First-principles data

At the DFT-r2SCAN level, B1 Nb1 O4 (I4_1/amd, #141) shows a bulk modulus K of 279 GPa.

According to DFT-r2SCAN, In3 N2 Y7 (I4/mmm, #139) has a bulk modulus K of 77 GPa.

At the r²SCAN+rVV10 level, Hf5Bi4 (I4/m) shows a bulk modulus K of 63 GPa.

According to DFT-r2SCAN, H1 Mn1 Ni1 O3 (Cmc2_1, #36) has a bulk modulus K of 149 GPa.

At the DFT-r2SCAN level, Nb3Rh (Pm-3n) shows a bulk modulus K of 213 GPa.

At the DFT-r2SCAN level, Al2 Pd5 Y1 (I4/mmm, #139) shows a bulk modulus K of 148 GPa.

At the DFT-r2SCAN level, Hg1 P1 (Pa-3, #205) shows a bulk modulus K of 62 GPa.

At the r²SCAN+U level, O5 Sb1 V1 (C2/c, #15) shows a bulk modulus K of 58 GPa.

At the r²SCAN+rVV10 level, Al1 Bi1 O6 Te1 (P312, #149) shows a bulk modulus K of 159 GPa.

According to DFT-r2SCAN, Ag2 Ga1 Zn1 (Imm2, #44) has a bulk modulus K of 96 GPa.

According to r²SCAN+rVV10, Ag3NbTe4 (P-43m) has a bulk modulus K of 23 GPa.

At the DFT-r2SCAN level, Cu2 In2 S3 Te1 (C2, #5) shows a bulk modulus K of 66 GPa.

According to DFT-r2SCAN, ruthenium tetraboride (Pmmn, #59) has a bulk modulus K of 280 GPa.

According to r²SCAN+U, As1 Bi1 Mn1 O5 (P-1, #2) has a bulk modulus K of 61 GPa.

According to DFT-r2SCAN, Ca1 Nd6 Se8 (Fm-3m, #225) has a bulk modulus K of 67 GPa.

According to r²SCAN+rVV10, Sc4RhTe (Pnma) has a bulk modulus K of 81 GPa.